Computed values

Q: What does PBEsol give for Mn segregated to the coincidence interface between Ru(0001) and N-terminated TaN(0001) in the WC structure (one solute per 1.01 nm² of interface, lattice-matched at 16:13 surface cells with a 13.9° twist, mismatch strain of 2.2% and 2.2% taken up by TaN) (remark: the same calculation in r2SCAN missed its lab check; an idealized interface, with no sites tried inside the TaN; the fracture surfaces are metastable)?
A: The Rice-Wang change in the work of separation per solute atom (negative if embrittling) (solute on the Ru fracture surface) is 0.57 eV.

Task: estimate the rev-vdW-DF2 result for the reaction SiH3CH3* → SiH2CH3* + H* on Si-terminated tetragonal MoSi2(112) precovered with 6.5 Br per nm² (1.24 nm² cell) (remark: the layer has a lower arrangement that the search missed; the surface itself rearranges; the layer rearranges into a higher form than its reference, and a lower one may exist).
Answer: Si-H distance in the transition state (breaking bond) 1.65 Å, magnitude of the transition state's imaginary frequency (rigid slab) 31 cm-1, net Bader charge on the adsorbate in the transition state 0.00 e and zero-point correction to the forward barrier -0.03 eV

Task: estimate the binary-encounter-Bethe (BEB) theory on G0W0 levels//ωB97X-D3(BJ) result for gaseous ZrCpF (name: (cyclopentadienyl)fluorozirconium) (remark: not checked against measurements).
Answer: total electron-impact ionization cross section at 50 eV 17.7 Å², total electron-impact ionization cross section at 70 eV 18.6 Å², total electron-impact ionization cross section at 100 eV 18.0 Å², total electron-impact ionization cross section at 200 eV 14.3 Å², total electron-impact ionization cross section at 500 eV 8.46 Å² and total electron-impact ionization cross section at 1000 eV 5.15 Å²

Task: estimate the ωB97X-D3(BJ) result for the transition state of the gas-phase abstraction ScCp2Cl + CH3 → ScCp2 + CH3Cl (doublet reaction channel).
Answer: Sc-Cl distance (breaking bond) 2.42 Å, Sc-Cl Mayer bond order (breaking bond) 0.79, C-Cl distance (forming bond) 2.04 Å and C-Cl Mayer bond order (forming bond) 0.55